DFT results

According to TM, Mn3CrAl4B4 [Cm] (remark: doubtful: it includes the strain energy of another functional's geometry) has an energy of mixing from MnAlB and CrAlB in the Cmmm structure of 1.773 meV/atom.

At the DFT (PBEsol) level, the neutral hydrogen interstitial in Ba1 Ge1 O5 Zr1 [C2/c, monoclinic] (32-atom cell) shows a calculated widest gap near the Fermi level of 3.653 eV and a calculated gap between filled and empty levels of 0.000 eV.

According to r²SCAN+SOC, the Cu4 Pt5 W1(101) surface [P4/mmm, tetragonal] (10.9 Å film) (remark: doubtful: it includes the strain energy of another functional's geometry) has a surface energy of 2.16 J/m².

According to DFT (PBEsol), GaAl3As2PBi [Cm] has a volume of 24.1 Å³ per atom.

According to DFT (PBEsol), a neutral strontium interstitial in Au1 Ga4 Ge3 Sr2 [P-4m2, tetragonal] (40-atom cell) has a density of states within about 0.4 eV of the Fermi level of 0.323 states/eV per atom.

According to DFT-LDA, a neutral vacancy on the oxygen sublattice (next to 4 La) in La6 O12 Zr1 [R-3, rhombohedral] (38-atom cell) has a density of states within about 0.4 eV of the Fermi level of 0.859 states/eV per atom.

At the MACE-MPA-0 (machine-learned potential) level, Cu2 Li3 Ni7 [Pmm2, orthorhombic] shows a shear modulus (Hill average) of 50.81 GPa, a Young's modulus (Hill average) of 132.2 GPa, a highest zone-centre vibration of the computed cell of 459.5 cm⁻¹, an energy of mixing from Ni7Cu5 and Ni7Li5 in the Pmm2 structure of -20.54 meV/atom, a Poisson's ratio (Hill average) of 0.301 and a longitudinal speed of sound in a polycrystal of 5.133 km/s.

According to r²SCAN+SOC, K substituting for Sr in Sr2IrAuC [P4/mmm] (1 in 12) (remark: doubtful: it includes the strain energy of another functional's geometry) has a substitution energy of 1.75 eV.

According to r²SCAN+D3(BJ), selenium-site bromine (site 1 of 6) in S1 Se3 Ta1 W1 [Cm, monoclinic] (1 in 12) has a density of states within about 0.4 eV of the Fermi level of 0.230 states/eV per atom.

At the HSE06 hybrid DFT level, a neutral vacancy on the titanium sublattice in N3 Nb2 Ti1 [P-6m2, hexagonal] (48-atom cell) shows a density of states within about 0.4 eV of the Fermi level of 0.224 states/eV per atom.

At the BLYP level, Ba1 S4 Sr3 Te4 Zr2 [Amm2, orthorhombic] (remark: doubtful: it includes the strain energy of another functional's geometry) shows a formation energy of -1.84 eV per atom.

At the HISS+SOC level, Au2 O1 Rb4 [C2/m, monoclinic] shows a calculated band gap of 1.65 eV.

According to rMS-RPBEl, the Al1 C1 Y1(110) surface [Cmcm, orthorhombic] (9.7 Å film) has a density of states within about 0.2 eV of the Fermi level of 0.491 states/eV per atom.

According to DFT (PBEsol), the Ba3 Pd1 Sr2(100) surface [Immm, orthorhombic] (8.7 Å film) has a surface energy of 0.47 J/m².

At the PET-MAD-S 1.6 (machine-learned potential) level, Pd6 Y1 Zn5 [Cmmm, orthorhombic] shows a formation energy of -0.64 eV per atom.

According to r²SCAN+D3(BJ)-ATM, a neutral vacancy on the hafnium sublattice (next to 6 C) in C4 Hf3 N2 Zr3 [P-3m1, trigonal] (36-atom cell) has a density of states within about 0.4 eV of the Fermi level of 0.161 states/eV per atom.

At the optB88-vdW level, Sb substituting for Si (site 1 of 2) in MoSi7C8 [I-4m2] (1 in 14) shows a density of states within about 0.4 eV of the Fermi level of 0.281 states/eV per atom, a net spin moment of the cell of 0.001 μB and a largest spin moment on one atom of 0.001 μB.

According to r²SCAN+rVV10, silicon-site arsenic (next to 3 Co and 6 Zr) in Co1 Si1 Zr1 [P2₁/m, monoclinic] (1 in 12) (remark: doubtful: the average over energy may be far from the value at the Fermi level itself, and can even change the other way) has a density of states within about 0.4 eV of the Fermi level of 0.664 states/eV per atom.

According to HSE06 hybrid DFT, the Al1 Ga1 Te3(010) surface [Cc, monoclinic] (12.6 Å film) has an ionization energy of 5.43 eV.

At the PBEsol+SOC level, double perovskite Sr₂IrCuO₆ (remark: not the ground state) shows a density of states within about 0.2 eV of the Fermi level of 0.884 states/eV per atom and a largest spin moment on one atom of 0.003 μB.

At the r²SCAN+SOC level, MgLa2Pd2 [P4/mbm] shows a density of states within about 0.4 eV of the Fermi level of 0.666 states/eV per atom.

According to DFT-LDA, a neutral antimony-on-copper antisite in Cs5 Cu1 Sb2 [R-3m, rhombohedral] (32-atom cell, from the pure elements) (remark: doubtful: it includes the strain energy of another functional's geometry) has a formation energy of -0.69 eV.

According to HSE06 hybrid DFT, Na2 O4 Rb1 Sb1 [I-42m, tetragonal] (remark: doubtful) has a hole mass (harmonic mean over directions) of 3.348 m_e.

At the HISS level, the Ag1 S1 Se1 Y1(0001) surface [R-3m, rhombohedral] (10.9 Å film) (remark: doubtful: it includes the strain energy of another functional's geometry) shows a surface energy of 0.33 J/m².